Calculated properties

GeSiO4 in I-4
functional: MACE-MPA-0+D3(BJ) (machine-learned potential)
Voigt–Reuss–Hill shear modulus: 23.21 GPa
isotropic Young's modulus in the Voigt–Reuss–Hill (VRH) scheme: 53.83 GPa
C11: 66.70 GPa
C12: -17.98 GPa
C13: 22.21 GPa
C33: 69.42 GPa

trigonal ordered CuIn0.5Ga0.5O2 in P-3m1, uniaxially strained by +0.5% along [0001]
functional: PBEsol
lowest Γ-point phonon frequency excluding acoustic modes (imaginary reported as negative): 43.42 cm^-1

orthorhombic ZrWMo2S8 in Pmm2, uniaxially strained by -2% along [100]
functional: optB88-vdW
remark: doubtful: the average over energy may be far from the value at the Fermi level itself, and can even change the other way
D(E) averaged from about 0.4 eV below to about 0.4 eV above E_F: 0.304 states/eV per atom

MnZn3Cr8O16 in C222
functional: PBE+U
a: 8.471 Å
lattice constant b: 8.518 Å
unit-cell edge length c: 8.523 Å